[r2SCAN+rVV10] monoclinic PdNb2Te6 in C2/m, #12, uniaxial strain ε = -4.5% along [010]: maximum distance from Pd to its first-shell neighbors = 2.650 Å, mean strain normal to the load axis = 1.007 %